Calculations on the aqueous species Co(HSO4)(H2O)5⁺ (octahedral, quartet, ligand bound by 1 sulfuryl O, protonated at sulfuryl O; ligand, in any protonation state: sulfate) with ωB97M-V/SMD//B3LYP-D4 with no outer waters yield a Wiberg bond order from Co to the ligand's sulfuryl O of 0.17, a smallest WBI between Co and a coordinated water molecule of 0.14 and a max Wiberg BO for Co–aqua bonds of 0.17.